First-principles data

B3LYP-D4/C-PCM predicts that the second intermediate (Int2) for HF₂⁻ attack on GaF₂(H₂O)-NHGa(OH)₂(H₂O) (a cluster representing GaN) leading to Ga–N bond rupture in water (3 further explicit waters, etchant at 1 mol/L, a path on which the metal first binds the new group; at this point: with the bond whole and a new group other than water on the metal) has a Ga-N distance (bond to the leaving group) of 1.992 Å.